| crystal | space group | system | method | remark | result |
|---|---|---|---|---|---|
| the reaction Ru(PhEt)(chd)* → Ru(chd)* + PhEt* on Ru(0001) precovered with 0.6 PhEt per nm² | - | 1.59 nm² cell, PhEt: ethylbenzene, chd: 1,3-cyclohexadiene | optB88-vdW//rev-vdW-DF2 | the same calculation in rev-vdW-DF2 missed its lab check on clean surfaces' barriers; any barrier to entering the layer is left out; DFT didn't follow the whole path | energy of the transition state relative to the gas-phase reactant -0.65 eV |
| sinoite (Si2ON2) | - | substitutional Na on the Si site | DFT (r2SCAN) | this charge state isn't settled | distance from the Na atom to its nearest neighbour, O (charge +3) 2.20 Å; displacement of the Na atom from the lattice site (charge +3) 2.48 Å; distance from the Na atom to its nearest neighbour, O (charge +1) 2.13 Å; displacement of the Na atom from the lattice site (charge +1) 3.01 Å; distance from the Na atom to its nearest neighbour, O (charge -2) 1.98 Å; displacement of the Na atom from the lattice site (charge -2) 0.49 Å |
| a-InGaZnO4 | - | Zn atom (neighbours O at 1.90, 1.96 and 2.10 Å; H at 1.72 Å; nearest metal Zn at 2.94 Å; 1.72 Å from the defect) at an O vacancy holding one H (charge -1; as H on metal; the missing O was bonded to 3 In and 1 Zn; nearest metals In at 2.1 Å, Zn at 2.3 Å, In at 2.5 Å, In at 2.8 Å and Ga at 3.0 Å) | DFT (r2SCAN) | not checked against measurements; a learned potential made the glass; it may ionize in a larger cell; metals trap two of the electrons, and in HSE06 such forms are almost never as stable as charge +1; includes a lasting rearrangement of the glass; without the cell's charged background, about 0.2 eV higher per unit of positive charge; with the core hole its sign may differ | initial-state Zn 1s binding-energy shift (relative to its element's mean in the defect-free film) 0.67 eV; initial-state Zn 1s binding-energy shift (relative to the same atom without the defect) 0.69 eV |
| the hcp Ru(0001) / 4 atomic planes of W2N (fcc metal with ordered N in half of its octahedral holes)(001) / hcp Ru(0001) junction | - | listed from the bottom up, matched at 15:5:15 surface cells, strained by up to 2.4%, each crystal's close-packed rows turned from the last one's by 4° then 4° | PBEsol + Landauer transport | the same calculation in r2SCAN missed its lab check on sharp joins of pure metals; an idealized interface; a layer is distorted or partly rebuilt; a lower structure may exist | specific resistance 2.45 fΩ m²; mean electron reflection probability 80.5 %; Landauer conductance per area 0.3283 ×10¹⁵ S/m² |
| amorphous Al2O3 with 7.2 OH per nm² | - | dichlorobis(cyclopentadienyl)hafnium adsorbed, 1.11 nm² cell | transition-state theory on optB88-vdW//r2SCAN+rVV10 | not checked against measurements; one patch of a glass that a learned potential made; the slab has a lower form | Arrhenius activation energy of molecular desorption (250 °C) 1.38 eV; log10 of the rate constant of molecular desorption in s⁻¹ (150 °C) 2.0; log10 of the rate constant of molecular desorption in s⁻¹ (250 °C) 5.2; log10 of the rate constant of molecular desorption in s⁻¹ (350 °C) 7.3; log10 of the rate constant of molecular desorption in s⁻¹ (450 °C) 8.8 |
| Cl interstitial in 2:2:1 (In:Ga:Zn) amorphous In-Ga-Zn oxide | - | at a site where it rests at charge -1 as a chloride ion, with Cl bonded to In at 2.42 Å, In at 2.58 Å, Zn at 2.62 Å, In at 2.64 Å, Fermi level at the conduction band minimum, against ½Cl2 | hybrid DFT (HSE06) | a learned potential made the glass; not checked against measurements; one site in one model | formation energy (charge -1) 0.36 eV |
| amorphous Si3N4 with 4.3 NH2 and 4.3 NH per nm² | - | bis(ethylcyclopentadienyl)ruthenium adsorbed on a full inhibitor layer of 2,2,6,6-tetramethyl-3,5-heptanedione (enol) (bound by Hthd + NH2* → C11H19O2* + NH3; 1.7 per nm²), less one molecule per cell,, 1.16 nm² cell, gas at 10 Pa | transition-state theory on rev-vdW-DF2//r2SCAN+rVV10 | not checked against measurements; crowded by its periodic images; one patch of a glass that a learned potential made; the reference layer relaxed to a lower form; the slab has a lower form; with estimated vibrations | log10 of the equilibrium fractional coverage by the intact molecule, ignoring reactions (250 °C) -6.4 |
| adlayer of cod on Al/Ir-terminated IrAl(110) | - | 1.02 nm² cell, cod: 1,5-cyclooctadiene | optB88-vdW//rev-vdW-DF2 | not checked against measurements | mean adsorption energy per adsorbate (negative if bound) (1.0 per nm²) -1.66 eV; mean adsorption energy per adsorbate (negative if bound) (2.0 per nm²) -1.50 eV; mean adsorption energy per adsorbate (negative if bound) (2.9 per nm²) -1.37 eV |
| the gas-phase dissociative ionization e⁻ + MoF2 → MoF⁺ + F + 2 e⁻ | - | - | PBE0-D3(BJ)//ωB97X-D3(BJ) | not checked against measurements | thermochemical threshold energy at 0 K 13.16 eV |
| greenockite (CdS) | - | substitutional Sn on the S site | DD-RSH-CAM | this charge state isn't settled | distance from the Sn atom to its nearest neighbour, Cd (charge 0) 2.75 Å; displacement of the Sn atom from the lattice site (charge 0) 0.05 Å; distance from the Sn atom to its nearest neighbour, Cd (charge -1) 2.68 Å; displacement of the Sn atom from the lattice site (charge -1) 0.07 Å |
| InAs | F-43m | twinned slab bounded by two (111) twin boundaries three interplanar spacings apart, two-interface total | DFT (r2SCAN) | - | expansion normal to the fault 0.013 Å; step in an electron's potential energy across the fault (going towards the cation face) 0.024 eV |
| GaMe3 adsorbed on Si0.5Ge0.5(100)-(2×1), with one Cl on each dimer atom | - | coverage 0.82 per nm², reacted: split into GaC2H6Cl (with Cl from the surface, on Cl) and CH3 (on Ge), 1 Ga-C bond opened | r2SCAN+rVV10 | not checked against measurements; one random arrangement of the alloy; other products may be lower | reactive adsorption energy from the gas (negative if exothermic) -1.34 eV |
| bare (0001)-oriented cobalt surface | - | ordered monolayer of the thiol C11H24S (R-SH → RS* + ½ H2, R = undecyl), surface density 5.44 molecules per nm², 2 in each cell | r2SCAN+rVV10 on rev-vdW-DF2 geometries | not checked against measurements; uncertain by about 0.2 μB | change in the ferromagnetic slab's spin moment on coating 0.0 μB per molecule |
| reaction Al(N(CH3)2)(acac)* → Al(N(CH3)2)* + acac* on Al-terminated θ-CuAl2(001) | - | acac: acetylacetonate | harmonic transition-state theory on r2SCAN+rVV10//rev-vdW-DF2 | the same calculation in rev-vdW-DF2 missed its lab check on barriers; DFT didn't follow the whole path | log10 of the forward rate constant in s⁻¹ (200 °C) 1.1; log10 of the forward rate constant in s⁻¹ (300 °C) 3.2; log10 of the forward rate constant in s⁻¹ (400 °C) 4.6 |
| the gas-phase reaction Ga(OtBu)3 + NH3 → Ga(NH2)(OtBu)2 + tBuOH | - | - | PBE0-D3(BJ) | not checked against measurements; the saddle lies below the separated products; the reactants first form a complex; the barrier from the reactants' complex may be much higher | activation enthalpy at 298 K (one step, from separated reactants) -30.4 kJ/mol; activation entropy at 298 K and 1 bar (one step, from separated reactants) -152 J/(mol K) |
| Au | Fm-3m | DFT-r2SCAN optimised crystal structure | hybrid DFT (HSE06) | - | mean Fermi velocity 16.6 ×10⁵ m/s |
| 2H-MoS2 | - | substitutional Al on the Mo site | r2SCAN+rVV10 with HSE06 band edges | the carriers may be the host's own; such peaks were too low in GaN; this method missed its lab check on levels | emission peak if radiative (electron capture at charge 0) 1.01 eV |
| polar orthorhombic Hf0.5Zr0.5O2 (space group 29) with a cation-site Ce fraction of 6.25% | - | epitaxially strained to the (111) plane of the polar phase at +2% biaxial strain, in its own lowest-energy orientation, single Hf15Zr15Ce2O64 SQS | DFT (r2SCAN) | not checked against measurements | shortest edge of the pseudocubic cell 5.125 Å; middle edge of the pseudocubic cell 5.140 Å; longest edge of the pseudocubic cell 5.333 Å |
| ionizing electron–Ru(CO)4(OH2) collision producing Ru(CO)4 + H2O⁺ + 2e in the gas phase | - | - | ωB97M-V//ωB97X-D3(BJ) | not checked against measurements | thermochemical threshold energy at 0 K 12.80 eV |
| the aqueous cleavage of the Ge-Sn bond of GeF3-SnH3 (a cluster model of GeSn) by OH⁻ | - | 3 further explicit waters, etchant at 1 mol/L, associative path | PBE0-D3(BJ)/SMD//B3LYP-D4 | this method missed its lab check; no saddle was found, so a constrained structure stands in for it | Gibbs energy of the first transition state relative to the separated reactants (Ge-O forms and H transfer, 25 °C) 39.6 kJ/mol |
| gas-phase dissociation TaCl4(NEtMe)⁻ → TaCl4 + NEtMe⁻ | - | - | ωB97M-V//ωB97X-D3(BJ) | not checked against measurements | dissociation energy at 0 K 4.72 eV |
| dissociation of gaseous SO(OH) into SO and OH | - | - | ωB97M-V//ωB97X-D3(BJ) | not checked against measurements | bond dissociation energy at 0 K 2.92 eV |
| near-interfacial V_O (H added) in Si4O5N2/Si(001) | - | 0.3 Å into the a-Si4O5N2 from interface 1 | hybrid DFT (HSE06) | one site in one model | net spin moment (charge state +1) 0.00 μB; length of the H atom's shortest bond, to Si (charge state +1) 1.505 Å; intrinsic atomic orbital (IAO) charge of the H atom (charge state +1) -0.09 e |
| a-HfO2 with an OH site density of 6.7 sites/nm² | - | tricarbonyl(trimethylenemethane)ruthenium adsorbed on a full inhibitor layer of 3-hexyne (bound by hexyne + H* → C6H11*; 2.5 per nm²), lateral cell area 1.19 nm², under 10 Pa of gas | transition-state theory on ωB97M-V//r2SCAN+rVV10 | not checked against measurements; one patch of a glass that a learned potential made; with estimated vibrations | log10 of the equilibrium fractional coverage by the intact molecule, ignoring reactions (250 °C) -8.4 |